When Ga2CuAgSe4 (I-4) (under biaxial strain of -1% in the (001) plane) is calculated with PBEsol, the lattice parameter a is 5.682 Å, the c is 11.35 Å, the density is 5.679 g cm⁻³, the average nearest-neighbor distance ⟨d_NN⟩ is 2.428 Å, the shortest Ga–X distance (X in the first shell) is 2.436 Å and the distance from gallium to the furthest atom in its first coordination sphere is 2.446 Å.

When Nb5CN4 (R-3m) is calculated with r2SCAN, the lattice parameter a is 3.137 Å, the c is 38.27 Å, the density is 8.136 g cm⁻³, the average nearest-neighbor distance ⟨d_NN⟩ is 2.196 Å, the shortest N–X distance (X in the first shell) is 2.194 Å and the distance from nitrogen to the furthest atom in its first coordination sphere is 2.283 Å.

We ran LDA on In2TeS (Fmmm) and found that its lattice parameter a is 6.812 Å, its lattice constant b is 11.21 Å, its c is 11.28 Å, its density is 6.003 g cm⁻³ and its average nearest-neighbor distance ⟨d_NN⟩ is 2.784 Å.

When Ga2InSc2Y2N7 (Imm2) (under biaxial strain of +1% in the (010) plane) is calculated with r2SCAN, the lattice parameter a is 3.240 Å, the lattice constant b is 4.656 Å, the c is 22.55 Å, the density is 6.053 g cm⁻³, the average nearest-neighbor distance ⟨d_NN⟩ is 2.223 Å and the shortest In–X distance (X in the first shell) is 2.270 Å.